Relaxed structures from a DFT study of P on In's site near the interface of Al2O3 on In-terminated InP(001)

They can include metastable forms and reference structures, such as a clean host or a free molecule. Learned potentials proposed many of the starting structures, and made any amorphous part.

A periodic cell (Al58H2In55O98P49, net moment 2 μB), relaxed in HSE06:
262
Lattice="11.8136 0 0 0 11.8136 0 0.3338 0.4991 31.6408" pbc="T T T"
In 0.392 0.118 0.017
In 6.375 5.61 0.027
O 7.561 10.602 0.018
In 11.6 6.205 0.198
In 8.986 3.073 0.266
In 2.694 3.243 0.266
In 5.992 0.063 0.368
In 8.832 9.124 0.674
In 2.881 9.106 0.889
P 4.471 4.668 1.58
P 7.384 1.722 1.703
P 7.278 7.409 1.722
P 10.517 10.694 1.746
P 1.461 1.64 1.809
P 10.307 4.636 1.759
P 1.39 7.411 1.841
P 4.49 10.626 1.983
In 8.934 0.231 3.185
In 11.797 3.139 3.224
In 5.874 3.21 3.169
In 3.06 6.061 3.232
In 11.787 9.093 3.245
In 8.813 6.073 3.253
In 5.937 8.962 3.29
In 2.92 0.275 3.372
P 4.486 1.725 4.739
P 10.324 1.709 4.749
P 1.527 4.596 4.682
P 7.356 4.606 4.74
P 10.332 7.565 4.697
P 7.45 10.523 4.661
P 4.419 7.572 4.777
P 1.482 10.515 4.769
In 5.964 0.186 6.164
In 11.81 0.21 6.207
In 2.981 3.163 6.219
In 8.855 3.164 6.23
In 5.926 6.102 6.232
In 11.857 6.101 6.151
In 8.89 9.063 6.188
In 2.958 9.069 6.255
P 1.5 1.68 7.681
P 7.399 1.663 7.699
P 4.448 4.631 7.706
P 10.373 4.65 7.665
P 1.477 7.569 7.695
P 7.412 7.601 7.682
P 10.347 10.536 7.687
P 4.473 10.557 7.679
In 2.989 0.217 9.162
In 8.887 0.199 9.179
In 5.933 3.159 9.177
In 11.844 3.171 9.155
In 2.974 6.108 9.171
In 8.914 6.138 9.152
In 5.938 9.077 9.167
In 11.808 9.052 9.168
P 10.382 1.686 10.636
P 7.439 4.658 10.62
P 4.471 7.573 10.631
P 1.492 10.538 10.612
P 4.448 1.701 10.663
P 1.488 4.654 10.659
P 10.351 7.595 10.694
P 7.415 10.539 10.664
In 5.957 0.236 12.123
In 11.848 0.194 12.116
In 2.976 3.199 12.137
In 8.926 3.197 12.096
In 5.993 6.14 12.124
In 2.944 9.028 12.063
In 11.851 6.125 12.172
In 8.855 9.061 12.187
P 4.435 10.501 13.486
P 1.493 1.698 13.595
P 7.447 1.75 13.563
P 10.37 4.645 13.648
P 4.5 4.678 13.585
P 10.358 10.56 13.622
P 1.505 7.626 13.651
P 7.392 7.593 13.711
In 3.033 11.999 14.947
In 8.88 0.262 15.061
In 11.792 3.118 15.121
In 5.963 3.199 15.07
In 3.103 6.212 15.072
In 11.742 9.027 15.142
In 5.835 9.129 15.103
In 8.957 6.134 15.194
P 4.763 1.359 16.395
P 1.832 4.398 16.371
P 7.294 10.704 16.479
P 1.399 10.752 16.524
P 7.415 4.607 16.641
P 10.337 1.665 16.661
P 10.542 7.449 16.736
P 4.309 7.796 16.731
In 8.833 9.051 17.538
In 3.135 2.642 17.682
P 2.672 9.366 17.671
In 6.224 6.499 17.896
In 11.995 0.485 18.232
In 8.786 3.034 18.163
O 1.571 8.411 18.235
In 1.224 5.714 18.37
In 6.141 12.094 18.43
O 7.302 8.08 18.634
O 3.282 10.128 18.848
O 1.512 1.965 18.857
O 7.768 1.416 19.164
O 4.388 3.298 19.182
H 9.583 4.015 19.336
O 8.609 10.211 19.359
O 4.345 0.707 19.704
O 3.255 5.939 19.661
Al 0.744 8.226 19.797
O 5.969 5.862 19.937
Al 7.174 9.269 19.942
O 5.773 10.332 19.91
O 0.724 4.505 20.035
Al 4.553 4.804 19.989
O 11.113 9.166 20.001
O 11.52 11.653 20.149
Al 1.138 2.827 20.34
Al 4.105 10.87 20.263
Al 10.009 10.638 20.358
Al 4.373 2.202 20.76
O 11.759 7.024 20.895
O 2.19 8.327 20.889
Al 7.932 1.41 20.968
O 11.363 2.409 20.993
Al 3.059 6.831 21.145
O 6.215 2.165 21.152
O 9.488 0.452 21.327
O 2.618 2.895 21.307
O 7.128 8.219 21.424
Al 0.441 5.47 21.451
Al 6.167 6.702 21.512
O 4.742 4.034 21.59
O 8.49 3.057 21.705
Al 10.78 8.39 21.654
Al 11.312 0.762 21.795
O 9.433 9.658 21.765
O 3.101 10.644 21.79
Al 10.219 3.238 22.113
Al 6.663 3.661 22.133
O 2.115 5.667 22.146
O 4.515 6.966 22.111
O 7.278 11.95 22.158
O 4.256 1.061 22.327
O 10.864 4.886 22.375
Al 2.073 9.282 22.421
O 1.184 0.907 22.523
O 6.907 5.44 22.536
Al 3.071 4.101 22.622
O 0.273 9.131 22.646
O 9.722 7.406 22.71
Al 5.922 1.055 22.817
Al 8.319 8.603 22.793
Al 8.888 11.474 23.029
Al 2.782 12.081 22.977
O 10.777 11.5 23.24
O 10.94 2.327 23.447
O 6.454 2.673 23.583
Al 10.226 6.007 23.639
O 2.776 8.14 23.64
O 1.576 3.757 23.767
Al 0.998 2.054 23.938
O 4.142 4.85 23.854
Al 3.758 6.645 23.975
O 8.401 9.987 23.984
Al 11.753 10.294 23.966
O 7.477 7.696 24.113
O 1.792 10.452 24.071
O 8.773 1.118 24.158
Al 7.315 5.971 24.212
O 8.931 5.155 24.435
O 2.74 1.295 24.489
O 6.104 0.428 24.572
O 11.693 6.37 24.559
Al 7.276 1.738 24.805
Al 1.149 5.117 24.887
Al 10.246 1.645 25.083
O 5.109 6.898 25.07
Al 2.343 9.07 25.086
O 12.027 1.434 25.398
Al 4.986 4.799 25.416
O 6.757 4.837 25.433
O 2.588 5.967 25.4
Al 8.051 8.931 25.415
O 10.981 9.595 25.378
O 9.428 7.574 25.775
Al 11.338 7.799 25.84
O 6.276 9.578 25.791
Al 8.485 4.115 25.915
Al 3.604 1.548 26.025
O 10.172 3.325 25.96
Al 5.961 11.288 26.043
O 4.505 3.143 26.111
O 1.228 8.362 26.233
O 3.624 9.02 26.218
O 7.757 2.501 26.269
Al 5.264 8.207 26.322
O 9.689 0.458 26.482
O 1 4.353 26.483
O 4.491 11.973 26.715
Al 10.278 10.523 26.882
Al 0.681 1.048 27.017
O 8.636 9.69 26.972
Al 2.621 5.176 27.148
O 4.523 5.435 27.119
O 11.161 6.575 27.183
O 12.033 11.228 27.219
O 2.317 1.57 27.283
Al 11.358 3.646 27.254
Al 9.393 6.616 27.255
O 6.762 7.487 27.319
O 6.836 12.098 27.387
O 8.727 5.009 27.456
Al 8.376 1.208 27.571
Al 2.573 8.273 27.593
Al 4.789 3.742 27.873
O 11.457 2.052 28.052
O 2.03 6.585 28.083
O 4.41 7.884 28.131
Al 5.729 6.314 28.244
O 3.043 3.905 28.379
Al 7.902 8.759 28.359
O 10.908 9.383 28.386
Al 5.305 0.535 28.494
Al 0.374 6.189 28.533
O 4.817 2.202 28.619
O 6.276 4.588 28.561
O 8.769 2.616 28.738
O 1.994 9.631 28.745
O 11.682 4.504 28.821
O 9.01 7.374 28.75
Al 0.379 10.466 28.773
Al 2.995 2.041 28.92
Al 7.982 4.179 28.919
O 6.5 9.688 29.016
O 9.034 12.032 29.023
O 3.636 12.036 29.277
Al 10.393 1.34 29.373
Al 5.258 8.588 29.548
Al 10.225 8.339 29.723
O 11.687 7.156 29.827
O 11.642 11.807 29.848
O 8.769 9.479 29.873
Al 3.009 10.569 29.879
Al 7.78 10.997 29.873
O 5.91 6.98 29.952
O 6.337 12.15 29.956
O 1.683 2.205 30.126
Al 0.492 3.512 30.182
O 8.092 4.751 30.635
O 4.125 9.381 30.578
O 10.822 2.538 30.732
H 4.216 2.995 30.867
O 1.238 4.73 31.229
O 2.045 10.847 31.312
O 10.47 8.286 31.505

A periodic cell (Al58H2In55O98P49, charge -1, net moment 1 μB), relaxed in HSE06:
262
Lattice="11.8136 0 0 0 11.8136 0 0.3338 0.4991 31.6408" pbc="T T T"
In 0.4 0.123 0.014
In 6.385 5.609 0.029
O 7.557 10.601 0.017
In 11.61 6.205 0.197
In 8.999 3.073 0.265
In 2.704 3.238 0.268
In 5.993 0.069 0.361
In 8.837 9.126 0.663
In 2.889 9.112 0.889
P 4.471 4.679 1.577
P 7.382 1.731 1.697
P 7.279 7.418 1.718
P 10.514 10.703 1.739
P 1.457 1.647 1.811
P 10.308 4.646 1.758
P 1.39 7.422 1.839
P 4.49 10.64 1.982
In 8.93 0.24 3.182
In 11.794 3.149 3.227
In 5.871 3.22 3.167
In 3.056 6.072 3.233
In 11.782 9.106 3.243
In 8.809 6.084 3.253
In 5.935 8.974 3.289
In 2.915 0.284 3.375
P 4.476 1.743 4.736
P 10.312 1.725 4.745
P 1.517 4.614 4.681
P 7.345 4.622 4.736
P 10.322 7.583 4.693
P 7.441 10.54 4.658
P 4.409 7.589 4.772
P 1.47 10.529 4.768
In 5.952 0.204 6.167
In 11.797 0.228 6.209
In 2.97 3.181 6.223
In 8.843 3.182 6.232
In 5.911 6.118 6.234
In 11.843 6.12 6.154
In 8.877 9.079 6.191
In 2.945 9.084 6.259
P 1.481 1.705 7.677
P 7.38 1.688 7.695
P 4.429 4.655 7.705
P 10.35 4.678 7.662
P 1.46 7.588 7.694
P 7.391 7.624 7.676
P 4.453 10.581 7.674
P 10.327 10.559 7.683
In 2.969 0.244 9.167
In 8.866 0.225 9.182
In 5.915 3.183 9.185
In 11.826 3.203 9.155
In 2.95 6.126 9.184
In 8.883 6.16 9.162
In 5.913 9.098 9.17
In 11.786 9.074 9.17
P 10.349 1.73 10.622
P 7.401 4.691 10.629
P 4.442 7.604 10.63
P 1.463 10.568 10.601
P 4.424 1.732 10.66
P 1.465 4.673 10.666
P 10.321 7.624 10.687
P 7.384 10.568 10.655
In 11.819 0.24 12.1
In 5.93 0.266 12.128
In 8.898 3.234 12.109
In 2.91 9.059 12.068
In 2.957 3.22 12.164
In 5.935 6.159 12.15
In 11.813 6.151 12.178
In 8.819 9.091 12.187
P 4.399 10.54 13.481
P 1.484 1.69 13.594
P 7.406 1.789 13.56
P 4.426 4.731 13.624
P 1.464 7.662 13.634
P 10.309 10.629 13.585
P 10.356 4.658 13.65
P 7.356 7.621 13.705
In 3.017 12.016 15.001
In 8.853 0.319 15.072
In 5.904 3.227 15.07
In 11.881 3.188 15.127
In 11.71 9.108 15.087
In 5.78 9.151 15.094
In 8.92 6.15 15.184
In 2.945 6.202 15.157
P 7.194 10.78 16.443
P 4.641 1.486 16.451
P 10.356 1.699 16.642
P 1.574 4.64 16.572
P 7.379 4.63 16.621
P 1.415 10.679 16.551
P 10.462 7.581 16.667
P 4.264 7.815 16.723
In 8.734 9.132 17.48
In 3.024 2.918 17.662
P 2.649 9.22 17.678
In 6.17 6.497 17.936
In 8.671 2.96 18.107
In 0.211 0.489 18.203
In 11.219 5.087 18.17
O 1.584 8.226 18.23
In 6.033 0.305 18.415
O 7.261 8.101 18.606
O 1.514 1.975 18.843
O 3.247 10.011 18.849
O 7.712 1.308 19.154
O 4.406 3.27 19.189
O 8.618 10.186 19.358
H 9.203 3.758 19.54
O 4.305 0.65 19.727
O 3.484 5.998 19.671
Al 0.812 8.228 19.799
Al 7.167 9.26 19.937
O 5.746 10.285 19.918
O 0.74 4.518 19.962
Al 4.643 4.779 19.995
O 6.124 5.772 19.974
O 11.181 9.176 19.989
O 11.533 11.653 20.125
Al 4.078 10.803 20.249
Al 1.151 2.86 20.31
Al 10.033 10.619 20.333
Al 4.36 2.175 20.747
O 11.782 6.999 20.786
Al 7.934 1.379 20.948
O 2.229 8.299 20.907
O 11.385 2.402 20.994
Al 3.149 6.814 21.117
O 6.222 2.135 21.152
O 9.501 0.431 21.312
O 2.624 2.892 21.302
Al 0.506 5.462 21.373
O 7.169 8.2 21.416
Al 6.22 6.674 21.519
O 4.775 4.008 21.607
Al 10.814 8.363 21.611
O 8.503 3.019 21.744
O 9.476 9.627 21.741
Al 11.339 0.741 21.753
O 3.096 10.625 21.795
Al 10.243 3.231 22.109
Al 6.681 3.64 22.129
O 2.159 5.664 22.111
O 4.576 6.977 22.151
O 7.296 11.934 22.168
O 4.262 1.053 22.337
O 10.918 4.885 22.332
Al 2.094 9.252 22.429
O 1.193 0.897 22.525
Al 3.103 4.102 22.603
O 6.946 5.415 22.556
O 0.293 9.086 22.642
O 9.764 7.379 22.685
Al 5.934 1.047 22.805
Al 8.363 8.586 22.773
Al 8.912 11.474 23.016
Al 2.79 12.073 22.97
O 10.801 11.492 23.218
O 10.958 2.354 23.467
O 6.463 2.66 23.586
Al 10.277 5.979 23.606
O 2.803 8.132 23.658
O 1.612 3.754 23.769
Al 1.009 2.057 23.926
O 4.165 4.855 23.854
Al 11.763 10.272 23.943
Al 3.811 6.652 23.952
O 8.44 9.973 23.967
O 7.516 7.684 24.104
O 1.794 10.433 24.073
O 8.801 1.102 24.166
Al 7.37 5.957 24.208
O 8.983 5.146 24.436
O 2.752 1.279 24.492
O 6.125 0.418 24.572
O 11.72 6.36 24.559
Al 7.298 1.727 24.793
Al 1.187 5.113 24.881
Al 10.27 1.649 25.081
O 5.13 6.897 25.089
Al 2.357 9.063 25.093
O 12.048 1.436 25.398
Al 5.013 4.813 25.413
O 6.791 4.841 25.437
O 2.618 5.962 25.413
Al 8.078 8.928 25.4
O 11.001 9.587 25.371
O 9.445 7.575 25.783
Al 11.356 7.786 25.832
O 6.298 9.573 25.788
Al 8.511 4.108 25.915
Al 3.623 1.55 26.015
O 10.19 3.317 25.977
Al 5.98 11.285 26.041
O 4.525 3.148 26.112
O 1.244 8.354 26.242
O 3.639 9.028 26.228
O 7.777 2.492 26.263
Al 5.28 8.209 26.326
O 9.715 0.456 26.491
O 1.021 4.353 26.484
O 4.513 11.978 26.716
Al 10.301 10.518 26.871
Al 0.704 1.044 27.011
O 8.654 9.691 26.966
Al 2.643 5.179 27.144
O 4.548 5.435 27.127
O 11.179 6.571 27.183
O 12.057 11.224 27.217
O 2.338 1.571 27.281
Al 11.386 3.642 27.253
Al 9.412 6.614 27.256
O 6.777 7.49 27.332
O 6.855 12.092 27.39
O 8.744 5.008 27.458
Al 8.394 1.205 27.566
Al 2.588 8.27 27.596
Al 4.808 3.741 27.87
O 11.486 2.049 28.057
O 2.05 6.582 28.093
O 4.423 7.886 28.137
Al 5.747 6.312 28.248
O 3.062 3.907 28.382
Al 7.918 8.761 28.351
O 10.923 9.385 28.387
Al 5.318 0.537 28.486
Al 0.393 6.188 28.532
O 4.834 2.204 28.623
O 6.296 4.585 28.568
O 8.791 2.616 28.738
O 9.027 7.376 28.75
O 11.699 4.502 28.823
O 2.007 9.629 28.751
Al 0.395 10.467 28.772
Al 3.012 2.045 28.915
Al 8.001 4.178 28.918
O 6.516 9.688 29.017
O 9.043 12.036 29.03
O 3.649 12.037 29.274
Al 10.405 1.344 29.368
Al 5.273 8.59 29.55
Al 10.239 8.341 29.72
O 11.7 7.154 29.826
O 11.655 11.808 29.847
O 8.783 9.481 29.873
Al 3.023 10.571 29.879
Al 7.788 10.999 29.869
O 5.921 6.98 29.958
O 6.345 12.151 29.952
O 1.704 2.209 30.13
Al 0.508 3.511 30.181
O 8.108 4.753 30.635
O 4.141 9.385 30.582
O 10.838 2.538 30.733
H 4.239 2.975 30.894
O 1.249 4.729 31.232
O 2.057 10.854 31.311
O 10.483 8.289 31.503

A periodic cell (Al58H2In55O98P49, charge -2), relaxed in HSE06:
262
Lattice="11.8136 0 0 0 11.8136 0 0.3338 0.4991 31.6408" pbc="T T T"
In 0.382 0.117 0.009
In 6.367 5.601 0.016
O 7.558 10.619 0.016
In 2.692 3.229 0.244
In 11.615 6.196 0.186
In 8.988 3.073 0.255
In 5.987 0.074 0.361
In 8.832 9.125 0.64
In 2.885 9.109 0.883
P 4.48 4.647 1.566
P 7.399 1.717 1.696
P 10.326 4.625 1.744
P 7.297 7.397 1.698
P 10.525 10.68 1.729
P 1.478 1.628 1.796
P 1.412 7.396 1.827
P 4.508 10.614 1.974
In 8.958 0.222 3.175
In 11.824 3.131 3.214
In 5.897 3.205 3.163
In 3.088 6.05 3.221
In 8.838 6.07 3.235
In 11.807 9.084 3.226
In 5.968 8.951 3.274
In 2.945 0.269 3.362
P 7.489 10.501 4.643
P 4.523 1.707 4.723
P 10.364 1.689 4.729
P 1.567 4.577 4.665
P 7.395 4.593 4.718
P 10.368 7.548 4.676
P 1.518 10.495 4.742
P 4.464 7.55 4.754
In 0.089 6.089 6.138
In 6.01 0.167 6.154
In 11.861 0.194 6.195
In 3.026 3.146 6.215
In 8.902 3.152 6.213
In 5.975 6.086 6.227
In 8.938 9.046 6.184
In 3.008 9.052 6.231
P 10.432 4.625 7.635
P 4.529 10.526 7.65
P 7.461 1.638 7.666
P 1.558 1.651 7.664
P 4.508 4.604 7.687
P 1.542 7.547 7.66
P 7.473 7.573 7.666
P 10.416 10.508 7.665
In 11.907 3.154 9.146
In 8.987 6.109 9.149
In 3.054 0.182 9.157
In 8.965 0.186 9.159
In 6.002 3.126 9.167
In 3.038 6.09 9.158
In 11.894 9.03 9.16
In 5.998 9.052 9.16
P 4.533 1.649 10.63
P 10.453 1.668 10.614
P 1.565 4.626 10.627
P 7.519 4.613 10.591
P 4.536 7.546 10.606
P 1.567 10.512 10.608
P 7.506 10.51 10.611
P 10.467 7.544 10.656
In 6.066 0.196 12.108
In 11.933 0.194 12.125
In 3.052 3.151 12.105
In 9.007 3.171 12.114
In 6.066 6.098 12.1
In 3.022 8.997 12.085
In 8.975 9.033 12.124
In 0.143 6.088 12.199
P 4.593 10.434 13.449
P 4.591 4.596 13.524
P 1.596 1.684 13.584
P 7.535 1.708 13.563
P 7.537 7.542 13.588
P 10.425 10.545 13.57
P 10.482 4.584 13.654
P 1.617 7.57 13.662
In 3.208 11.969 14.883
In 6.054 3.176 15.078
In 3.26 6.116 15.089
In 5.979 8.984 15.068
In 11.852 9.058 15.111
In 8.968 12.033 15.091
In 11.902 3.072 15.201
In 9.051 6.124 15.151
P 4.782 1.41 16.42
P 1.552 10.774 16.352
P 1.803 4.498 16.466
P 7.323 10.677 16.456
P 7.56 4.559 16.619
P 4.541 7.642 16.628
P 10.467 1.532 16.712
P 10.563 7.514 16.668
In 8.863 9.069 17.6
In 3.086 2.684 17.672
In 6.35 6.446 17.856
P 2.332 9.379 17.902
In 8.885 2.93 18.142
In 0.353 12.022 18.3
In 1.262 6.062 18.387
In 6.127 12.062 18.427
O 7.364 8.043 18.684
O 0.938 9.572 18.671
O 3.293 10.256 18.773
O 1.506 1.895 18.864
O 7.749 1.404 19.17
O 4.382 3.296 19.173
H 9.604 3.933 19.348
O 8.511 10.267 19.407
O 4.367 0.714 19.728
O 3.323 5.958 19.654
Al 0.531 8.217 19.776
O 6.021 5.832 19.932
O 5.729 10.307 19.917
O 0.714 4.554 19.98
Al 4.577 4.807 19.965
Al 7.126 9.257 19.954
O 10.775 9.028 20.089
Al 4.056 10.868 20.227
O 11.469 11.571 20.232
Al 1.105 2.871 20.273
Al 9.918 10.622 20.414
Al 4.345 2.212 20.743
O 2.111 8.324 20.863
Al 7.902 1.413 20.972
O 11.36 2.407 20.988
Al 3.022 6.854 21.098
O 11.691 7.062 21.083
O 6.192 2.169 21.165
O 2.583 2.91 21.279
O 9.457 0.49 21.361
Al 0.417 5.479 21.415
Al 6.14 6.699 21.497
O 7.081 8.231 21.462
O 4.731 4.044 21.581
O 8.458 3.073 21.708
Al 11.286 0.754 21.789
Al 10.684 8.4 21.754
O 3.061 10.652 21.793
O 9.329 9.773 21.917
Al 10.198 3.232 22.084
Al 6.638 3.674 22.125
O 2.103 5.673 22.125
O 4.482 6.982 22.1
O 7.239 11.953 22.173
O 4.215 1.092 22.341
O 10.833 4.879 22.358
Al 2.013 9.281 22.372
O 1.148 0.902 22.54
O 6.882 5.455 22.549
Al 3.046 4.116 22.581
O 12.025 9.2 22.66
Al 5.886 1.078 22.802
O 9.615 7.439 22.794
Al 8.217 8.646 22.862
Al 8.85 11.448 23.035
Al 2.752 12.086 22.969
O 10.736 11.563 23.322
O 10.911 2.36 23.451
O 6.419 2.697 23.588
Al 10.2 5.996 23.605
O 2.72 8.148 23.624
O 1.554 3.767 23.76
O 4.109 4.864 23.835
Al 0.966 2.07 23.922
Al 3.727 6.659 23.914
Al 11.731 10.341 23.992
O 8.305 10.016 24.081
O 1.757 10.474 24.106
O 8.724 1.127 24.165
Al 7.303 5.978 24.212
O 7.396 7.709 24.177
O 2.708 1.301 24.493
O 8.912 5.167 24.451
O 6.053 0.452 24.58
O 11.647 6.372 24.559
Al 7.235 1.754 24.799
Al 1.118 5.121 24.869
Al 10.221 1.629 25.041
O 5.032 6.903 25.081
Al 2.295 9.069 25.069
O 12.002 1.459 25.398
Al 4.944 4.842 25.4
O 6.722 4.861 25.44
O 2.555 5.959 25.402
O 10.941 9.601 25.387
Al 7.991 8.93 25.473
O 9.378 7.594 25.816
Al 11.289 7.798 25.831
O 6.218 9.586 25.846
Al 8.452 4.115 25.911
Al 3.578 1.561 26.008
O 10.126 3.309 25.967
Al 5.928 11.303 26.04
O 4.466 3.166 26.105
O 1.183 8.356 26.229
O 3.568 9.024 26.216
O 7.705 2.508 26.281
Al 5.204 8.208 26.326
O 9.665 0.456 26.479
O 0.961 4.358 26.476
O 4.467 11.994 26.725
Al 10.242 10.524 26.874
Al 0.659 1.048 27.002
O 8.6 9.698 27.02
Al 2.591 5.177 27.128
O 4.497 5.445 27.13
Al 11.328 3.634 27.236
O 11.124 6.572 27.181
O 12.004 11.231 27.216
O 2.293 1.568 27.279
Al 9.36 6.612 27.269
O 6.74 7.49 27.336
O 6.813 12.094 27.395
O 8.696 5.005 27.461
Al 8.353 1.207 27.556
Al 2.527 8.274 27.576
Al 4.761 3.747 27.858
O 11.443 2.048 28.054
O 2.004 6.582 28.078
O 4.382 7.897 28.125
Al 5.709 6.308 28.24
O 3.012 3.906 28.371
Al 7.886 8.748 28.387
O 10.889 9.375 28.392
Al 5.284 0.545 28.487
Al 0.349 6.175 28.512
O 4.794 2.212 28.618
O 6.252 4.582 28.565
O 8.753 2.607 28.743
O 1.965 9.633 28.744
O 11.655 4.493 28.812
O 8.991 7.363 28.777
Al 0.353 10.468 28.765
Al 2.975 2.041 28.904
Al 7.958 4.167 28.912
O 9.015 12.026 29.018
O 6.496 9.678 29.058
O 3.619 12.037 29.278
Al 10.37 1.338 29.363
Al 5.234 8.583 29.542
Al 10.225 8.328 29.726
O 11.671 7.131 29.819
O 11.624 11.805 29.848
O 8.768 9.473 29.905
Al 2.987 10.568 29.871
Al 7.764 10.997 29.871
O 5.875 6.971 29.953
O 6.319 12.154 29.954
O 1.675 2.2 30.125
Al 0.481 3.505 30.162
O 8.08 4.742 30.629
O 4.102 9.378 30.569
O 10.815 2.531 30.727
H 4.224 2.988 30.857
O 1.237 4.718 31.212
O 2.039 10.849 31.316
O 10.5 8.291 31.506
